Computed values

| formula | space group | case | functional | remark | result |
|---|---|---|---|---|---|
| Cd<sub>3</sub>Si<sub>6</sub>As<sub>8</sub> | P4<sub>3</sub>32, no. 212 | - | r²SCAN+rVV10 | - | theoretical E<sub>g</sub> 1.49 eV |
| CsRbCdSiSe<sub>4</sub> | Pca2<sub>1</sub>, no. 29 | - | r²SCAN+rVV10 | - | G-modulus 11 GPa; Young modulus 28 GPa |
| kagome-staircase nickel orthovanadate | - | - | r²SCAN+U | - | formation energy from the elements -1.90 eV atom⁻¹ |
| BaSr<sub>7</sub>Ga<sub>4</sub>Nb<sub>4</sub>O<sub>24</sub> | P3m1, no. 156 | - | PBE0 | - | net spin moment 0.00 Bohr magnetons per atom |
| Hf<sub>4</sub>SnGe<sub>3</sub>Te<sub>4</sub> (001) | P-42m, no. 111 | - | r2SCAN | - | surface energy γ 0.07 J/m² |
| Sr<sub>2</sub>AlWO<sub>6</sub> | Fm-3m, no. 225 | - | r²SCAN+rVV10 | - | theoretical E<sub>g</sub> 0.00 eV |
| Ti3B4N | R-3m | - | r2SCAN | - | G-modulus 213 GPa; Young modulus 505 GPa |
| AgRhS2 | R-3m | element: Ag | r²SCAN+rVV10, harmonic | - | r2SCAN frequency of the lowest optical mode at Γ (negative values denote imaginary frequencies) 64 1/cm; maximum Γ-point phonon frequency ω<sub>max</sub> (r²SCAN, no non-analytic term correction) 405 1/cm; lowest wavenumber of the cell-doubling phonons calculated with r2SCAN (negative if imaginary) -22 1/cm; largest imaginary phonon frequency (r2SCAN, given as negative, 0 if none) -22 1/cm; maximum phonon frequency (r2SCAN) 419 1/cm |
| post-perovskite CaPtO<sub>3</sub> | - | - | PBEsol, Reuss's bound at 300 K | - | PBEsol-calculated K<sub>Reuss</sub> at 300 K 155.4 GPa |
| GeSeS | Pnna | - | HSE06 | - | theoretical direct band gap 1.63 eV |
| Rh<sub>2</sub>MoO<sub>6</sub> | P4<sub>2</sub>/mnm, no. 136 | - | HSE06 | - | theoretical direct band gap 0.84 eV; mass density 6.94 g/cm^3; decomposition energy (negative if stable) 8 meV/atom |
| Y<sub>2</sub>ThGe<sub>4</sub>Si<sub>8</sub>O<sub>4</sub> | R-3m, no. 166 | - | r2SCAN | - | formation energy from the elements -1.40 eV atom⁻¹ |
| HfGeCl6 | R3 | - | r2SCAN | - | net spin moment 0.00 Bohr magnetons per atom |
| Li<sub>4</sub>Ti<sub>3</sub>S<sub>8</sub> | R-3m, no. 166 | - | r2SCAN | without LO-TO splitting | highest phonon wavenumber at q = 0 (without LO–TO splitting) 387 1/cm |
| Pa<sub>3</sub>Ir<sub>3</sub>Sb<sub>4</sub> | I-43d, no. 220 | - | r2SCAN | - | G-modulus 66 GPa; Young modulus 173 GPa |
| AgCuCo<sub>2</sub>O<sub>4</sub> | R-3m, no. 166 | - | r²SCAN+U | - | net spin moment 0.00 Bohr magnetons per atom |
| ZrTeSe | P3m1, no. 156 | - | r²SCAN+D4 | only rough, in a semimetal | intermediate-to-maximum principal plasma frequency ratio 1 |
| Ta<sub>6</sub>Nb<sub>4</sub>O<sub>7</sub> | I4/mmm, no. 139 | - | Meep, on r²SCAN | - | dense-line contrast of the mask 94.4 %; mask's best-focus shift between two pitches 6.9 nm |
| Y2Ir3Ge5 | Ibam | gap: HSE06, wavelength: 193, period: 100, width: 30, height: 150 | r²SCAN, with independent particles | - | index of refraction of the film at 193 nm 2.23; extinction coefficient k of the film at 193 nm 2.28 |
| Sn<sub>3</sub>TaO<sub>8</sub> | Immm, no. 71 | wavelength: 633, thickness: 10 | r²SCAN, from the optical spectrum | - | plasma frequency ω<sub>p</sub> of the free electrons 1.00 eV |
| Rh<sub>3</sub>SnGe<sub>2</sub> | P-62m, no. 189 | - | r2SCAN | - | formation energy from the elements -0.48 eV atom⁻¹ |
| Al<sub>2</sub>GeSe | I-42d, no. 122 | - | r²SCAN+rVV10 | - | mass density 3.63 g/cm^3; decomposition energy (negative if stable) 19 meV/atom; energy of cohesion 3.98 eV atom⁻¹ |
| SrTa3O8 | Amm2 | - | r2SCAN | - | polarised reflectance contrast ΔR at 633 nm 36 points; imaginary part of the interband dielectric function averaged over 800–2500 nm 0.8; average 700–1350 nm optical absorption per particle volume for a small spherical nanoparticle in water 16.2 μm² per μm³; average 400–700 nm optical absorption per particle volume for a small spherical nanoparticle in water 6.5 μm² per μm³ |
| KFePtO4 | P21/m | - | r²SCAN+U | - | G-modulus 34 GPa; Young modulus 89 GPa |
| LiW3Te3 | P63/m | - | r²SCAN+rVV10, from the Fermi surface | - | mean plasma frequency 1.78 eV |
| LaY3Rh3PtSbTe3 | Amm2 | temperature: 600, bands: hse06, carriers: holes, doping: 19 | strained cells' stresses (r²SCAN) | - | longitudinal elastic constant c<sub>l</sub> (input to AMSET) 156 GPa |
| tungstic oxide (WO<sub>3</sub>) | P3, no. 143 | (10-10) facet | r2SCAN | - | surface energy γ 0.60 J/m² |
| NbIn<sub>4</sub> | Im-3m, no. 229 | - | r2SCAN | - | transport spin polarisation P<sub>t</sub> (negative for minority spin) 0.00 %; lowest plasma frequency ω<sub>p</sub> along any direction 2.76 eV; maximum directional plasma frequency ω<sub>p</sub>,max 2.76 eV; ρλ 34.3 10⁻¹⁶ Ω m²; ρλ along the best axis 34.3 10⁻¹⁶ Ω m²; resistivity–mean free path product along the least favorable axis 34.3 10⁻¹⁶ Ω m² |
| CaZn<sub>2</sub>In<sub>2</sub> | I4/mmm, no. 139 | - | r2SCAN | - | average volume per atom 22.3 Å^3/atom |
| Hf<sub>6</sub>PtPb | Pm-3, no. 200 | - | r2SCAN | - | formation energy from the elements -0.31 eV atom⁻¹ |
| PZT 75/25 (Pb<sub>4</sub>Zr<sub>3</sub>TiO<sub>12</sub>) | P2<sub>1</sub>, no. 4 | - | HSE06 | - | net spin moment 0.00 Bohr magnetons per atom |
| Cs<sub>3</sub>NiO<sub>3</sub> | C2/m, no. 12 | - | r²SCAN+U | - | theoretical E<sub>g</sub> 1.53 eV |